DFT results

DFT (PBEsol) gives Va_Ta-mediated Cu_Ta diffusion in rock-salt CTa in Fm-3m, cubic (path: the lowest for long-range travel) (remark: a rival form or path lies close; it may have changed its form; not checked against measurements) a migration barrier at +2% biaxial strain in the (001) plane in the most favourable orientation of 3.784 eV.